Computed values

When polar Pca2₁ ZrO2 containing Gd on 12.5% of cation sites together with compensating O-site vacancies on 3.12% of O sites (one Zr28Gd4O62 quasi-random supercell as a single-domain (001) film, equibiaxial strain of +2%, Voigt axes set with 1 on the long axis and 3 on the polarization vector counted from the fluorite structure) is calculated with r²SCAN (remark: not checked against measurements; a more distorted form of the stress-free polar phase is lower), the piezoelectric constant d33,f of a clamped film (along its normal) is -5.45 pm/V. When polar Pca2₁ ZrO2 containing Nd on 6.25% of cation sites together with compensating O-site vacancies on 1.56% of O sites (one Zr30Nd2O63 quasi-random supercell as a single-domain (111) film, equibiaxial strain of +2%, Voigt axes set with 1 on the long axis and 3 on the polarization vector counted from the fluorite structure) is calculated with r²SCAN (remark: not checked against measurements), the piezoelectric constant d33,f of a clamped film (along its normal) is -0.52 pm/V. When Na/In co-substituted wurtzite ZnO with cation-site fractions of 25% Na and 25% In (no applied stress, one SQS realization with cell contents Zn24Na12In12O48, uniformly poled (one domain)) is calculated with HSE06 (remark: the same calculation in r2SCAN+rVV10 missed its lab check; functionals disagree widely), the piezoelectric constant d33,f of a clamped film (along c) is 18.31 pm/V.